SnGe3Si10 (R3m), In_Ge (site 2 of 3), site fraction 1/9 by PET-MAD-S 1.6 (machine-learned potential) → substitutional energy 0.75 eV
Nb2TaC2(11-20) (R-3m), d_slab = 9.4 Å by HSE06 → computed band gap 0.00 eV
tetragonal WSrO4, Lu_Sr, with 10% lutetium by PBEsol (remark: doubtful: differences from other cells or methods may come from unequal k-meshes, smearings or other settings) → maximum site-projected spin moment 0.067 Bohr magnetons
ZnCd2SSe2 (Pm), Vac_Zn⁰ (next to 2 S and 2 Se), 48-site supercell by r²SCAN → average outward displacement of the defect's nearest neighbors -0.011 angstrom, maximum change in position of a host atom 0.176 angstrom
ordered ZnSiP0.5Sb1.5 (C2) by PBEsol+D3(BJ) → hole effective mass m_h* harmonically averaged over directions 0.144 m_0
Ti2NbC3(11-20) (P-3m1), d_slab = 9.2 Å by r²SCAN → mean nearest-neighbor separation 2.099 angstrom, height difference between the highest and lowest nuclei in the film 7.752 angstrom, min. internuclear distance 2.019 angstrom
ordered In0.2Ga0.8P0.8As0.2 (R3m) by r²SCAN+rVV10 → computed min. direct gap 1.436 eV
In3GaTe2Se2 (Cm) by PET-MAD-S 1.6+D3(BJ) (machine-learned potential) → V/N 30.9 Å³/atom